Computed values

- decomposition of adsorbed CHCHCCHC to adsorbed CHCCHC and adsorbed CH on the Rh(100) surface: optB88-vdW//rev-vdW-DF2 (remark: not checked against measurements) reaction energy at infinite separation of the adsorbed species -0.46 eV
- reaction HI* → H* + I* on Ru(0001) precovered with 1.9 (Cp) per nm², 1.59 nm² of surface per periodic cell: optB88-vdW//rev-vdW-DF2 (remark: not checked against measurements) reaction energy at infinite separation of the adsorbed species -2.25 eV
- the reaction cyclo[C(CH3)CH2CH2CHCH]* → MeCpH* + H* on Al-terminated D023-ZrAl3(110), MeCpH: 1-methylcyclopentadiene: RPBE//rev-vdW-DF2 (remark: not checked against measurements) reaction energy at infinite separation of the adsorbed species 0.42 eV
- Ge(111) whose outermost Ge atoms each hold one H, reaction Ge-H* + Ti(NMe2)4 → Ge-Ti(NMe2)3* + HNMe2 (ligand exchange on a hydrogen-ended surface), cell cross-section 1.25 nm² parallel to the surface: RPBE//r2SCAN+rVV10 (remark: not checked against measurements) reaction energy ΔE, separated reactants → separated products 0.47 eV
- SiHOC(CH3)(CHC(CH3)(O))* → SiOC(CH3)(CHC(CH3)(O))* + H* on Pt(111): rev-vdW-DF2 (remark: not checked against measurements) reaction energy at infinite separation of the adsorbed species 0.01 eV
- reaction Al(C2H5)* + H* → Al* + C2H6* on Al/Cu-terminated θ-CuAl2(101): RPBE//rev-vdW-DF2 (remark: this method puts whole depositions too far uphill) reaction energy at infinite separation of the adsorbed species -0.19 eV
- elementary step CH3NH2* + * → CH2NH2* + H* on Ni2Al3(10-11) with Al termination: rev-vdW-DF2 (remark: not checked against measurements) reaction energy at infinite separation of the adsorbed species -0.47 eV
- the reaction Ir(CH2CHCH2)* + O* → Ir* + CH2CH(CH2)O* on Ir(100): rev-vdW-DF2 (remark: this method puts whole depositions too far uphill) reaction energy at infinite separation of the adsorbed species 0.22 eV
- the reaction CH3F* → CH3* + F* on Si-terminated ZrSi2(021) (axes c < a < b): RPBE//rev-vdW-DF2 (remark: not checked against measurements) reaction energy at infinite separation of the adsorbed species -2.43 eV
- elementary step CHCHC(CC)CC* → CCHC(CC)CC* + H* at the Al/Ru-terminated (110) surface of RuAl: RPBE//rev-vdW-DF2 (remark: not checked against measurements) reaction energy at infinite separation of the adsorbed species -0.17 eV
- decomposition CCCCC* → CCC* + C2* on CuAl(001) in its η2 phase (Al/Cu-terminated, axes b < c < a): optB88-vdW//rev-vdW-DF2 (remark: not checked against measurements) reaction energy at infinite separation of the adsorbed species 1.32 eV
- low-temperature quartz SiO2(0001) with 9.7 F per nm², etch step (*O)2SiF2 + ClF3(g) → (*O)SiF3 + *OClF2 (ClF3 breaking the Si-O back bond), simulation cell with a 1.44 nm² cross-section parallel to the surface: RPBE//r2SCAN+rVV10 (remark: not checked against measurements) energy of reaction at the most stable site found, referenced to the separated reactants 1.55 eV
- Si(100)-(2×1), with one H on each dimer atom, etch step (*Si)SiI3 → *SiI + SiI2(g) (SiI2 leaving; once the site has reacted with 2 HI), 1.18 nm² cell: HSE06-D3(BJ)//r2SCAN+rVV10 (remark: not checked against measurements; may include the relief of strain in an etched pit) energy of reaction to the adsorbed products, before desorption 0.97 eV
- splitting of surface-bound CH2CHCH into surface-bound CHCHCH and one hydrogen adatom on the nickel/silicon-terminated (010) face of NiSi (b the shortest axis, c the longest): rev-vdW-DF2 (remark: not checked against measurements) reaction energy at infinite separation of the adsorbed species 0.12 eV
- H-terminated Ge(111) except at the reaction site, reaction Br* + H* → HBr(g) (recombinative desorption) at two neighbouring top atoms (Ge-Br and Sn-H), cell cross-section 1.25 nm² parallel to the surface: rev-vdW-DF2//r2SCAN+rVV10 (remark: not checked against measurements) ΔE to the non-interacting products (reaction energy) 1.71 eV
- the reaction SiHBr2* → SiBr2* + H* on Mo/Si-terminated tetragonal MoSi2(110): rev-vdW-DF2 (remark: not checked against measurements) reaction energy at infinite separation of the adsorbed species -0.02 eV